Simulation summary

Ge1 Mg1 O6 Ti2 [No. 146]
functional: rev-vdW-DF2
calculated electronic band gap: 1.64 eV

O7 Si2 Sn1 Zn1 [No. 5]
functional: rigid-ion Morse (force field)
G_Hill: 80.47 GPa
Hill-averaged Young's modulus: 206.6 GPa

Au1 Li1 Te1 [No. 194]
functional: PBE+D3(BJ)
remark: doubtful: it relaxed to a cell whose proportions differ from the given one's by over 8%
mean atomic volume: 21.9 A^3/atom

O6 Si2 Sn1 [No. 5]
functional: PBEsol
calculated density: 3.539 g/cm^3
average nearest-neighbor distance: 1.659 angstrom
a-axis length: 9.199 angstrom
b-axis length: 4.863 angstrom
c-axis lattice parameter: 5.683 angstrom
β angle of the conventional unit cell: 90.76 degrees

Cd1 Hg1 Se4 Sn1 [No. 82]
functional: PET-OMat-S (machine-learned potential)
C44: 16.07 GPa

Li2 Pb1 Sn1 [No. 123], ε_[110] = +1.5%, uniaxial
functional: rVV10
remark: doubtful: the k-mesh, or the interpolation on it, may be too coarse
DOS within ~0.2 eV of E_F: 0.401 states/eV per atom
average Fermi velocity: 9.904 10⁵ m/s

Ba1 Cl2 F2 Sr1 [No. 74], ε_[001] = -0.75%, uniaxial
functional: r2SCAN
directionally averaged hole effective mass (harmonic mean): 1.643 m_0
strain energy: 0.209 meV atom⁻¹
uniaxial normal stress (compression negative): -0.308 GPa

LiGaMo2O8 [P-1]
functional: r2SCAN
remark: doubtful: two programs disagree under PBEsol
directionally averaged hole effective mass (harmonic mean): 6.144 m_0

Mn1 Pt1 Se2 [No. 164], in the MnPtTe2 lattice
functional: LDA
magnetic moment: 0.00 μB per atom

Cs1 Cu1 N2 V1 [No. 115]
functional: PET-OMat-S (machine-learned potential)
lowest zone-center optical phonon frequency (negative if imaginary): 43.45 cm⁻¹

O6 Si1 Sn1 Zn2 [No. 146], ε_biax = -1.2% in the (0001) plane
functional: r2SCAN
conduction-band effective mass: 0.29 m_0

Fe4 Mn1 [No. 139], ε_biax = -1% in the (001) plane
functional: MEAM (force field)
remark: doubtful: it relaxed to a cell whose proportions differ from the given one's by over 8%
mean atomic volume: 11.8 A^3/atom